Simulation summary

Calculations on a Cl atom (in Cl3Si; bonded to Si; one of 2 alike) of the adsorbed product of the step SiCl4 → SiCl3* + Cl* on pristine monoclinic HfO2(-111) (0.76 nm⁻² coverage) with r2SCAN ΔSCF on r2SCAN+rVV10 geometries (remark: its lab check passed, but had no case like this; the product may have lower forms) yield a Cl 2p3/2 binding energy (referenced to the vacuum level of the adsorbate-free surface, calibrated to one measured line) of 205.63 eV.